Crystal	Space group	System	Theory	Result
C8H4N2	#14	at 1.5 GPa	G0W0+BSE	E_b^exc of the direct-exciton ground state 0.943 eV; energy of the first bright exciton 4.486 eV; n at 589 nm including e–h interaction 1.848
Bi2O2Te	#139	-	r2SCAN+SOC	DOS within ~0.2 eV of E_F 0.047 states/eV per atom
Sc4AsSb2Bi	P2/m	at 1 GPa	PET-MAD-S 1.6 (machine-learned potential)	cell volume per atom 24 Å^3/atom
MoGeO4	#109	-	r²SCAN	lattice parameter a 6.400 Å; lattice parameter c 6.112 Å; calculated density 6.171 g/cm³; nearest-neighbor distance averaged over all atoms 1.913 Å